Formula & Symmetry & System & Method & Result & observed \\
\hline
Li1 Se1 Te1 Y1 & R3m, #160 & - & diffusion Monte Carlo on cohesion (with LDA's fixed nodes, against r2SCAN+rVV10) & cohesive energy correction ΔE_coh from diffusion quantum Monte Carlo 0.00 eV per atom & - \\
nickel ruthenium telluride NiRuTe4 & P-1, #2 & - & r2SCAN & net magnetization 0.00 Bohr magnetons per atom & - \\
NiScO3 & Cmcm & - & r2SCAN+U & bulk modulus K 188 GPa & - \\
barium vanadium selenide Ba2V2Se5 & I4/mmm, #139 & - & r2SCAN & net magnetization 0.57 Bohr magnetons per atom & - \\
CuMoO4 (copper molybdate) & Cmcm, #63 & - & r2SCAN & formation energy -1.60 eV per atom & CuMoO4 (P-1): formation enthalpy = -225 kcal/mol (298 K) \\
La1 S5 Si1 Y1 & P2_1/c, #14 & - & r2SCAN+rVV10 & cell volume per atom 21.9 Å³ per atom & - \\
nickel molybdenum nitride Ni3Mo8N12 & C2/m, #12 & - & r2SCAN & bulk modulus K 278 GPa & - \\
O4 Se2 Sr1 V2 & P-1, #2 & - & r2SCAN & calculated band gap 0.00 eV & - \\
lanthanum nickel boride LaNiB & Pnma, #62 & - & r2SCAN & formation energy -0.35 eV per atom & - \\
Na21CaZr12O35(NO2) & Pm & - & HSE06 & formation energy -2.61 eV per atom & - \\
CaSnNbN3 & Pbcn & no spin & r2SCAN & formation energy -0.90 eV per atom & - \\
Ta2Co3Ni & R-3m & (21-31) surface & r2SCAN & E_surf 2.87 J m-2 & - \\